formula & space group & system & theory & remark & CBM effective mass [m0] \\
\hline
WSSe & P$\bar{3}$m1 & two-dimensional (2D) nanosheet, number of layers: 1 & rev-vdW-DF2 & doubtful & 0.35 \\
GeBiSbTe4 & R3m, no. 160 & - & rev-vdW-DF2 & - & 0.12 \\
Cs2Pd2PtSe4 & Fmmm & - & DFT (r2SCAN) & - & 1.13 \\
SnPtS4 & C2/m & - & PBE+D3(BJ) & - & 0.94 \\
SiSbAsO7 & P63 & - & DFT (r2SCAN) & - & 0.50 \\
La$_5$Y$_3$O$_8$H$_8$ & P$\bar{4}$m2 & - & DFT (LDA) & doubtful & 1.74 \\
CaFCl & P3m1 & - & LDA (VWN) & - & 1.25 \\
In$_4$Ga$_2$ScAlN$_8$ & C2 & - & DFT-PBE & - & 0.15 \\
MgCdZn2O4 & Amm2 & - & DFT (LDA) & - & 0.16 \\
WMoS$_2$Se$_2$ & Cm & two-dimensional (2D) nanosheet, 3 ML & r2SCAN+D3(BJ) & - & 0.42 \\
MgCdZnTe3 & P3m1 & - & DFT-PBE & - & 0.09 \\
LuYSe2F2 & R-3m, no. 166 & - & DFT-PBE & - & 0.52 \\
Mo$_4$S$_6$TeSe & - & two-dimensional (2D) nanosheet & WC & - & 0.49 \\
Y2Sc4AlGaN8 & P1 & - & DFT (LDA) & - & 0.28 \\
indium aluminum oxide InAlO$_3$ & C2/m & - & DFT-PBE & - & 0.24 \\
sodium lithium tantalum oxide NaLiTa$_2$O$_6$ & Cmmm & - & DFT-PBE & - & 0.45 \\
cesium rubidium tin iodide Cs$_2$RbSn$_3$I$_9$ & P$\bar{3}$m1 & - & DFT-PBE & - & 0.09 \\
Ge$_2$SSe & P2$_1$/m & two-dimensional (2D) nanosheet, 3 ML & DFT-PBE & doubtful & 0.32 \\
CaYScTe$_2$Se$_2$ & P2/m & - & DFT-PBE & doubtful & 0.34 \\
SnSiO4 & P21 & - & PBE+D3(BJ) & - & 0.60 \\
Pb3SSeTe & I4mm, no. 107 & - & GLLB-SC & - & 0.30 \\
In$_2$SeS & Pm & two-dimensional (2D) nanosheet, number of layers: 1 & PBE+D3 & - & 0.21 \\
cesium potassium palladium bromide CsKPdBr$_4$ & Pmmm & - & DFT (LDA) & - & 0.97 \\
CdSnSiGeO$_7$ & P1 & - & DFT-PBEsol & - & 0.30 \\
InGaS2 & P63mc & sheet, 2 layers & optB88-vdW & - & 0.20 \\
HfZrGe$_2$O$_8$ & P422 & - & PBEsol+U & - & 1.07 \\
Ti2N2ClBr & Pmm2 & - & RPBE & doubtful & 0.33 \\
Bi$_4$Se$_3$S$_3$ & P2/m & - & PW91 & - & 0.15 \\
potassium sodium niobium oxide KNa$_2$Nb$_3$O$_9$ & P3m1 & - & DFT-PBE & - & 0.83 \\
zinc zirconium oxide ZnZrO$_3$ & R3c & - & revPBE & - & 0.53 \\
Cd$_2$BiSbGa$_2$S$_8$ & C2 & - & PBE+D4 & doubtful & 0.52 \\
yttrium indium gallium nitride Y$_2$InGa$_9$N$_{12}$ & P1 & - & DFT-PBE & - & 0.15 \\